Simulation summary

formula & symmetry & case & theory & remark & result \\
\hline
InBN2 & P3m1 & - & PET-OMat-S (machine-learned potential) & - & lowest zone-center optical phonon frequency (negative if imaginary) 170.2 cm⁻¹ \\
Au2HgSnSe4 & I-42m & - & GGA-PBEsol & - & formation energy from the elements -0.10 eV per atom \\
Ti4C3N & Pm-3m & +3% uniaxial strain along [001] & PET-MAD-S 1.6 (machine-learned potential) & - & lowest zone-center optical phonon frequency (negative if imaginary) 220.9 cm⁻¹ \\
W4Mo3 & C2/m & - & LDA & - & electronic density of states near the Fermi level (within about 0.2 eV) 0.545 states/eV per atom \\
Pb2MgMoO6 & I4/m & -3% biaxial strain in the (001) plane & GGA-PBE & - & directionally averaged hole effective mass (harmonic mean) 0.446 m_e; strain energy E_s 13.89 meV atom⁻¹; average in-plane normal stress (+ tensile, − compressive) -5.730 GPa \\
LiSbSe2 & Cm & - & HSE06@PBE & - & calculated band gap 0.15 eV \\
simple cubic Bi & Pm-3m & - & WC & - & electronic density of states near the Fermi level (within about 0.2 eV) 0.536 states/eV per atom; avg. Fermi velocity v_F 17.15 10⁵ m/s \\
SnSeTe & - & isolated sheet, on the lattice of MoSeTe & PET-OMat-S (machine-learned potential) & without LO-TO splitting & top zone-centre optical mode 162 cm⁻¹ \\